DFT results

clean Ru(0001), methoxo(methyl)bis(methylcyclopentadienyl)hafnium adsorbed on a full inhibitor layer of butanethiol (bound by BuSH → C4H9S* + ½ H2; 5.7 per nm²), less one molecule per cell,, 1.57 nm² cell | transition-state theory on optB88-vdW//r²SCAN+rVV10 (remark: not checked against measurements; with estimated vibrations) | Arrhenius activation energy for molecular desorption (250 °C): 0.90 eV | log10 k_des (k_des in s⁻¹) for desorption of the intact molecule at 150 °C: 8.1 | log10 k_des (k_des in s⁻¹) for desorption of the intact molecule at 250 °C: 10.1 | log10 k_des (k_des in s⁻¹) for desorption of the intact molecule at 350 °C: 11.5
a-SiO2 (4.1 OH/nm²), Mo(CO)6 adsorbed on a full inhibitor layer of trimethoxy(phenyl)silane (bound by SiPh(OMe)3 + H* → SiC8H11O2* + CH4O; 2.1 per nm²), less one molecule per cell,, 1.45 nm² cell | transition-state theory on optB88-vdW//r²SCAN+rVV10 (remark: not checked against measurements; one patch of a glass that a learned potential made; the reference layer relaxed to a lower form; the slab has a lower form; with estimated vibrations) | Arrhenius activation energy for molecular desorption (250 °C): 0.85 eV | log10 k_des (k_des in s⁻¹) for desorption of the intact molecule at 150 °C: 6.3 | log10 k_des (k_des in s⁻¹) for desorption of the intact molecule at 250 °C: 8.2 | log10 k_des (k_des in s⁻¹) for desorption of the intact molecule at 350 °C: 9.5
amorphous Si3N4 with 4.3 NH2 and 4.3 NH per 100 Å² of surface, HfCl4 adsorbed on a full inhibitor layer of benzotriazole (bound by benzotriazole + NH2* → C6H4N3* + NH3; 3.4 per nm²), less one molecule per cell,, 1.16 nm² cell | transition-state theory on optB88-vdW//r²SCAN+rVV10 (remark: not checked against measurements; one patch of a glass that a learned potential made; the slab has a lower form; with estimated vibrations) | Arrhenius activation energy for molecular desorption (250 °C): 1.39 eV | log10 k_des (k_des in s⁻¹) for desorption of the intact molecule at 150 °C: 2.2 | log10 k_des (k_des in s⁻¹) for desorption of the intact molecule at 250 °C: 5.4 | log10 k_des (k_des in s⁻¹) for desorption of the intact molecule at 350 °C: 7.5
clean Cu(111), HfI4 adsorbed on a full inhibitor layer of ethanol (bound by EtOH → C2H5O* + ½ H2; 4.7 per nm²), less one molecule per cell,, 1.48 nm² cell | transition-state theory on rev-vdW-DF2//r²SCAN+rVV10 (remark: not checked against measurements; the inhibitors move aside, over an unknown barrier; with estimated vibrations) | Arrhenius activation energy for molecular desorption (250 °C): 3.05 eV | log10 k_des (k_des in s⁻¹) for desorption of the intact molecule at 150 °C: -18.2 | log10 k_des (k_des in s⁻¹) for desorption of the intact molecule at 250 °C: -11.2 | log10 k_des (k_des in s⁻¹) for desorption of the intact molecule at 350 °C: -6.5